Computed values

[r2SCAN+rVV10] Ba₂IrSnN (P4/mmm): interband ε2 (0.5 eV) = 72, interband ε2 (0.75 eV) = 44, interband ε2 (1 eV) = 33, interband ε2 (1.25 eV) = 17, interband ε2 (1.5 eV) = 10, interband ε2 (2 eV) = 4.7
[r2SCAN] V₆IrPd (Pm3̄): bulk modulus = 234 GPa
[r2SCAN+rVV10] cadmium(II) sulfide (I4/m): nearest neighbours (Cd–S) = 2.47 Å
[r2SCAN+U+rVV10] TlFeBr₅ (P1̄): electron density of states mass = 3.1 m_e, effective density of conduction states at 300 K = 1.4e+20 per cm³, distance to the next conduction band of its spin = 0.26 eV, hole mass = 5.3 m_e, hole density of states mass = 4.9 m_e, effective density of valence states at 300 K = 2.7e+20 per cm³
[r2SCAN+rVV10] InSb-IV (Cmcm): mean Bader charge (In) = 0.42 e, mean Bader charge (Sb) = -0.42 e
[r2SCAN] Ti₆InSb₂ (P6̄2m): field gradient Vzz (In) = -4.90 ×10²¹ V/m², field gradient's asymmetry (In) = 0.00, quadrupole coupling size (In) = 91.5 MHz, highest NQR line (In) = 15.3 MHz, field gradient Vzz (Sb) = 8.04 ×10²¹ V/m², field gradient's asymmetry (Sb) = 0.00
[HSE06] In₂VTe₄ (P3̄m1): calculated least direct gap = 1.13 eV, calculated band gap with spin-orbit coupling = 1.12 eV
[r2SCAN+rVV10] FrRbVS₃ (C2/m): nearest neighbours (V–S) = 2.14 Å, nearest neighbours (Rb–S) = 3.31 Å, nearest neighbours (Fr–S) = 3.51 Å
[r2SCAN + SOC] BaCu₂F₈ (I422): r2SCAN gap with the coupling = 1.94 eV
[r2SCAN + SOC] AgSc₅Se₈ (F4̄3m): r2SCAN gap with the coupling = 1.41 eV
[r2SCAN] NiFeS₄ (P2₁/c): mean electron mass = 1.30 m_e
[r2SCAN+U] K₄Na₂Fe(HF₂)₃F₆ (P2): mean spins with what they induce (Fe) = 5 μB